Simulation summary

| Compound | Symmetry | Case | Method | Remark | Result |
|---|---|---|---|---|---|
| MgO | Fm-3m | Cu on Mg's site, in its lowest form at each charge | HSE06 | the supercell may bias an open shell's anisotropy; not checked against measurements | gradient of formation energy against tensile biaxial strain, (001) plane, charge +1, p-type limit (EF at VBM) 19 meV/%; rate of change of formation energy with axial tensile strain, stress applied along [110] only, charge +1, electron chemical potential at the valence band maximum 9 meV/% |
| gaseous [Al(vinyl)3]2 | - | - | PBE0-D3(BJ) | - | electric dipole moment 0.09 D; ε_HOMO -7.45 eV; calculated ΔE_HOMO-LUMO 5.88 eV; ZPE 666.2 kJ/mol; entropy at 298 K and standard pressure 623 J/(mol K); strongest IR band position (harmonic) 536 cm^-1 |